methylated amorphous SiO2 (a model of SiOCH), with 2.8 Si-CH3 and 1.4 OH per nm², carrying the product of O-H* + MoOF4 → O-MoOF3* + HF, reaction MoOF3* + H2 → MoHOF2* + HF, 1.45 nm² cell, gas at 10 Pa by transition-state theory on optB88-vdW//r²SCAN+rVV10 (remark: not checked against measurements; one patch of a glass that a learned potential made; the reference surface relaxed to a lower form; the slab may have a lower form) -> common logarithm of the net per-site reaction rate in s⁻¹ at 150 °C, competition from other reactions ignored -15.5, common logarithm of the net per-site reaction rate in s⁻¹ at 250 °C, competition from other reactions ignored -12.1, common logarithm of the net per-site reaction rate in s⁻¹ at 350 °C, competition from other reactions ignored -9.8, common logarithm of the net per-site reaction rate in s⁻¹ at 450 °C, competition from other reactions ignored -8.1